TaSiC2 in P63mc was studied in PBEsol, where its near-Fermi-level density of states (DOS, window half-width ≈ 0.4 eV) equals 0.352 states/eV per atom.
Within r2SCAN, Ta3NbN4 in Pmm2 is found to have a near-Fermi-level density of states (DOS, window half-width ≈ 0.4 eV) of 0.148 states/eV per atom and a total energy with respect to the Imm2-ordered phase of 0.171 meV atom⁻¹.
Within PBEsol, MnVNP in Cc (remark: doubtful: the average over energy may be far from the value at the Fermi level itself, and can even change the other way) is found to have a near-Fermi-level density of states (DOS, window half-width ≈ 0.4 eV) of 0.776 states/eV per atom.
ordered Zr0.375Hf0.625Si in Pmm2 (at 2 GPa) was studied in r2SCAN, where its near-Fermi-level density of states (DOS, window half-width ≈ 0.4 eV) equals 0.413 states/eV per atom.
Ta2ReMoS8 in Pmm2 was studied in LDA, where its near-Fermi-level density of states (DOS, window half-width ≈ 0.4 eV) equals 0.472 states/eV per atom.
Al4HfTaC5 (aluminum hafnium tantalum carbide) in R3m was studied in PBEsol, where its near-Fermi-level density of states (DOS, window half-width ≈ 0.4 eV) equals 0.181 states/eV per atom.
V2TaNbO8 (vanadium tantalum niobium oxide) in C2/m was studied in MS2, where its near-Fermi-level density of states (DOS, window half-width ≈ 0.4 eV) equals 0.163 states/eV per atom, its spin polarisation near the Fermi level equals 68.08 % and its largest local spin magnetic moment μ_spin equals 1.754 μB.
Within LDA, Al3N2P in P3m1 is found to have a near-Fermi-level density of states (DOS, window half-width ≈ 0.4 eV) of 0.108 states/eV per atom.